| formula | symmetry | case | functional | remark | result |
|---|---|---|---|---|---|
| wurtzite aluminum nitride | P63mc | Ba replacing Al (Ba(Al)), charge -1, no free-carrier scattering, 1e20 defects/cm³ | PBEsol (partly with r2SCAN force constants) + T-matrix and Boltzmann transport | the same calculation in r2SCAN missed its lab check on dopants that give free carriers; the defect's scattering is probably a little low; from a small supercell, whose images affect the defect strongly | mean inverse phonon lifetime at 2 THz from defect-induced force-constant changes alone 2.5 ns⁻¹; mean inverse phonon lifetime at 3 THz from defect-induced force-constant changes alone 28 ns⁻¹; mean inverse phonon lifetime at 4 THz from defect-induced force-constant changes alone 260 ns⁻¹; mean inverse phonon lifetime at 6 THz from defect-induced force-constant changes alone 160 ns⁻¹; mean inverse phonon lifetime at 8 THz from defect-induced force-constant changes alone 120 ns⁻¹; mean inverse phonon lifetime at 12 THz from defect-induced force-constant changes alone 66 ns⁻¹ |
| wurtzite GaN | P63mc | Sn on Ga's site, charge +1, no free-carrier scattering, 1e20 defects/cm³ | PBEsol (partly with r2SCAN force constants) + T-matrix and Boltzmann transport | the same calculation in r2SCAN missed its lab check on dopants that give free carriers; the defect's scattering is probably a little low | mean inverse phonon lifetime at 1 THz from defect-induced force-constant changes alone 0.0059 ns⁻¹; mean inverse phonon lifetime at 1.5 THz from defect-induced force-constant changes alone 0.036 ns⁻¹; mean inverse phonon lifetime at 2 THz from defect-induced force-constant changes alone 0.14 ns⁻¹; mean inverse phonon lifetime at 3 THz from defect-induced force-constant changes alone 0.96 ns⁻¹; mean inverse phonon lifetime at 4 THz from defect-induced force-constant changes alone 10 ns⁻¹; mean inverse phonon lifetime at 6 THz from defect-induced force-constant changes alone 8.7 ns⁻¹ |
| corundum (aluminum oxide) | - | In replacing Al (In(Al)), charge -2, In relaxed off the site, no free-carrier scattering, 1e20 defects/cm³ | PBEsol (partly with r2SCAN force constants) + T-matrix and Boltzmann transport | the same calculation in r2SCAN missed its lab check on dopants that give free carriers; the defect's scattering is probably a little low | mean inverse phonon lifetime at 2 THz from defect-induced force-constant changes alone 1.7 ns⁻¹; mean inverse phonon lifetime at 3 THz from defect-induced force-constant changes alone 8.1 ns⁻¹; mean inverse phonon lifetime at 4 THz from defect-induced force-constant changes alone 26 ns⁻¹; mean inverse phonon lifetime at 6 THz from defect-induced force-constant changes alone 260 ns⁻¹; mean inverse phonon lifetime at 8 THz from defect-induced force-constant changes alone 200 ns⁻¹; mean inverse phonon lifetime at 12 THz from defect-induced force-constant changes alone 260 ns⁻¹ |
| periclase (magnesia) | - | N replacing O (N(O)), charge -1, no free-carrier scattering, 1e20 defects/cm³ | r2SCAN + T-matrix and Boltzmann transport | this method missed its lab check on dopants that give free carriers; the defect's scattering is probably a little low | mean inverse phonon lifetime at 2 THz from defect-induced force-constant changes alone 0.0085 ns⁻¹; mean inverse phonon lifetime at 3 THz from defect-induced force-constant changes alone 0.12 ns⁻¹; mean inverse phonon lifetime at 4 THz from defect-induced force-constant changes alone 0.62 ns⁻¹; mean inverse phonon lifetime at 6 THz from defect-induced force-constant changes alone 5.5 ns⁻¹; mean inverse phonon lifetime at 8 THz from defect-induced force-constant changes alone 32 ns⁻¹; mean inverse phonon lifetime at 12 THz from defect-induced force-constant changes alone 62 ns⁻¹ |
| 4H-SiC | P63mc | Fe on C's site, 4H polytype, quasi-cubic (k) C site, neutral, Fe relaxed off the site, like an interstitial beside a vacancy, 1e20 defects/cm³ | r2SCAN + T-matrix and Boltzmann transport | this method missed its lab check | mean inverse phonon lifetime at 2 THz from defect-induced force-constant changes alone 0.41 ns⁻¹; mean inverse phonon lifetime at 3 THz from defect-induced force-constant changes alone 2.7 ns⁻¹; mean inverse phonon lifetime at 4 THz from defect-induced force-constant changes alone 15 ns⁻¹; mean inverse phonon lifetime at 6 THz from defect-induced force-constant changes alone 120 ns⁻¹; mean inverse phonon lifetime at 8 THz from defect-induced force-constant changes alone 140 ns⁻¹; mean inverse phonon lifetime at 12 THz from defect-induced force-constant changes alone 140 ns⁻¹ |
| corundum-type gallium(III) oxide | - | C replacing Ga (C(Ga)), charge +1, C relaxed off the site, no free-carrier scattering, 1e20 defects/cm³ | r2SCAN + T-matrix and Boltzmann transport | this method missed its lab check on dopants that give free carriers; the defect's scattering is probably a little low | mean inverse phonon lifetime at 1.5 THz from defect-induced force-constant changes alone 5.3 ns⁻¹; mean inverse phonon lifetime at 2 THz from defect-induced force-constant changes alone 17 ns⁻¹; mean inverse phonon lifetime at 3 THz from defect-induced force-constant changes alone 100 ns⁻¹; mean inverse phonon lifetime at 4 THz from defect-induced force-constant changes alone 150 ns⁻¹; mean inverse phonon lifetime at 6 THz from defect-induced force-constant changes alone 150 ns⁻¹; mean inverse phonon lifetime at 8 THz from defect-induced force-constant changes alone 180 ns⁻¹ |
| zinc blende boron phosphide | - | Sb replacing P (Sb(P)), neutral, 1e20 defects/cm³ | HSE06 (partly with r2SCAN force constants) + T-matrix and Boltzmann transport | the same calculation in r2SCAN missed its lab check | mean inverse phonon lifetime at 1.5 THz from defect-induced force-constant changes alone 0.0032 ns⁻¹; mean inverse phonon lifetime at 2 THz from defect-induced force-constant changes alone 0.010 ns⁻¹; mean inverse phonon lifetime at 3 THz from defect-induced force-constant changes alone 0.057 ns⁻¹; mean inverse phonon lifetime at 4 THz from defect-induced force-constant changes alone 0.24 ns⁻¹; mean inverse phonon lifetime at 6 THz from defect-induced force-constant changes alone 3.5 ns⁻¹; mean inverse phonon lifetime at 8 THz from defect-induced force-constant changes alone 22 ns⁻¹ |
| C | Fd-3m | interstitial Al, charge -1, no free-carrier scattering, 1e20 defects/cm³ | r2SCAN + T-matrix and Boltzmann transport | this method missed its lab check on dopants that give free carriers | mean inverse phonon lifetime at 4 THz from defect-induced force-constant changes alone 0.78 ns⁻¹; mean inverse phonon lifetime at 6 THz from defect-induced force-constant changes alone 4.6 ns⁻¹; mean inverse phonon lifetime at 8 THz from defect-induced force-constant changes alone 18 ns⁻¹; mean inverse phonon lifetime at 12 THz from defect-induced force-constant changes alone 130 ns⁻¹; mean inverse phonon lifetime at 16 THz from defect-induced force-constant changes alone 220 ns⁻¹; mean inverse phonon lifetime at 24 THz from defect-induced force-constant changes alone 230 ns⁻¹ |
| ZnInGaO4 | R3m | Zr on Zn's site, ordered model, charge +2, no free-carrier scattering, 1e20 defects/cm³ | HSE06 (partly with r2SCAN force constants) + T-matrix and Boltzmann transport | the same calculation in r2SCAN missed its lab check on dopants that give free carriers; the defect's scattering is probably a little low; the real, disordered material conducts heat much less well | mean inverse phonon lifetime at 0.5 THz from defect-induced force-constant changes alone 0.014 ns⁻¹; mean inverse phonon lifetime at 1 THz from defect-induced force-constant changes alone 0.19 ns⁻¹; mean inverse phonon lifetime at 1.5 THz from defect-induced force-constant changes alone 1.1 ns⁻¹; mean inverse phonon lifetime at 2 THz from defect-induced force-constant changes alone 6.2 ns⁻¹; mean inverse phonon lifetime at 3 THz from defect-induced force-constant changes alone 45 ns⁻¹; mean inverse phonon lifetime at 4 THz from defect-induced force-constant changes alone 29 ns⁻¹ |
| diamond cubic Si | Fd-3m | F on Si's site, charge +1, F relaxed off the site, no free-carrier scattering, 1e20 defects/cm³ | PBEsol (partly with r2SCAN force constants) + T-matrix and Boltzmann transport | the same calculation in r2SCAN missed its lab check on dopants that give free carriers; from a small supercell, whose images affect the defect strongly; rough, as an atom is too loosely held to be harmonic | mean inverse phonon lifetime at 1 THz from defect-induced force-constant changes alone 11 ns⁻¹; mean inverse phonon lifetime at 1.5 THz from defect-induced force-constant changes alone 130 ns⁻¹; mean inverse phonon lifetime at 2 THz from defect-induced force-constant changes alone 81 ns⁻¹; mean inverse phonon lifetime at 3 THz from defect-induced force-constant changes alone 140 ns⁻¹; mean inverse phonon lifetime at 4 THz from defect-induced force-constant changes alone 130 ns⁻¹; mean inverse phonon lifetime at 6 THz from defect-induced force-constant changes alone 140 ns⁻¹ |
| gallium antimonide-I | - | Zn replacing Ga (Zn(Ga)), charge -1, no free-carrier scattering, 1e20 defects/cm³ | PBEsol (partly with r2SCAN force constants) + T-matrix and Boltzmann transport | the same calculation in r2SCAN missed its lab check on dopants that give free carriers; the defect's scattering is probably a little low; the host's gap nearly or wholly closes in this functional | mean inverse phonon lifetime at 0.5 THz from defect-induced force-constant changes alone 0.011 ns⁻¹; mean inverse phonon lifetime at 1 THz from defect-induced force-constant changes alone 0.35 ns⁻¹; mean inverse phonon lifetime at 1.5 THz from defect-induced force-constant changes alone 5.9 ns⁻¹; mean inverse phonon lifetime at 2 THz from defect-induced force-constant changes alone 6.1 ns⁻¹; mean inverse phonon lifetime at 3 THz from defect-induced force-constant changes alone 0.45 ns⁻¹ |
| zinc blende indium(III) phosphide | - | Te replacing P (Te(P)), charge +1, no free-carrier scattering, 1e20 defects/cm³ | PBEsol (partly with r2SCAN force constants) + T-matrix and Boltzmann transport | the same calculation in r2SCAN missed its lab check on dopants that give free carriers; the defect's scattering is probably a little low | mean inverse phonon lifetime at 0.5 THz from defect-induced force-constant changes alone 0.014 ns⁻¹; mean inverse phonon lifetime at 1 THz from defect-induced force-constant changes alone 0.59 ns⁻¹; mean inverse phonon lifetime at 1.5 THz from defect-induced force-constant changes alone 20 ns⁻¹; mean inverse phonon lifetime at 2 THz from defect-induced force-constant changes alone 25 ns⁻¹; mean inverse phonon lifetime at 3 THz from defect-induced force-constant changes alone 1.8 ns⁻¹ |